Computed values

At the HISS level, V_Si near SiO2/4H-SiC on the polar (0001) and (000-1) faces (3.2 Å inside 4H-SiC from interface 1, SiO2/4H-SiC on the (0001) Si face) (remark: one site in one model; a metastable level in HSE06; the defect moves or rebonds away from this site; the same calculation in HSE06 missed its lab check) shows a transition level above valence band of 4H-SiC (+1/0) of 2.73 eV and a transition level above valence band of 4H-SiC (0/-1) of 1.29 eV.